DFT results

SCAN predicts that wolframite-type scandium tantalate (under uniaxial strain of -2.4% in the [010] direction) has a hole effective mass mh* harmonically averaged over directions of 2.700 m₀.